Calculated properties

At the DFT-r2SCAN level, S on As's site next to a vacancy of As in CuAu-I ordered InGaAs2 (space group P-4m2) (an ordered alloy) shows a binding energy (positive if they attract) (S_As(+1) + v_As(+1) → S_As–v_As(+2)) of -0.06 eV.

At the r²SCAN+rVV10 with HSE06 band edges level, H at an interstitial site in BiScS3 (space group P2_1/m, monoclinic) (in the growth limit that most favours this defect) shows a formation energy with Fermi level in mid gap of 0.91 eV.

According to DFT-HSE06, an Y atom occupying a Hf lattice site complexed with a Ga atom occupying a Hf lattice site in hafnium zirconate (space group Pc, monoclinic) (chemically ordered alloy) (remark: some electrons of Ga_Hf–Y_Hf(-4) may be the host's own; the host may rearrange around Ga_Hf–Y_Hf(-4); some electrons of Ga_Hf(-3) may be the host's own; the host may rearrange around Ga_Hf(-3)) has a binding energy (positive if they attract) (Ga_Hf(-3) + Y_Hf(-1) → Ga_Hf–Y_Hf(-4)) of -0.39 eV.

According to r²SCAN+rVV10 with HSE06 band edges, a Pr atom occupying an Ag lattice site in silver tetrachloroaurate (space group C2/c, monoclinic) (assuming phase equilibrium with the bulk decomposition products) has a formation energy with Fermi level in mid gap of 1.89 eV.